Computed values

| formula | functional | electron barrier from the lower sheet into the upper [eV] |
|---|---|---|
| vertical PtTe2/WSSe heterostructure of monolayers | r²SCAN+rVV10 with HSE06 band edges | -0.579 |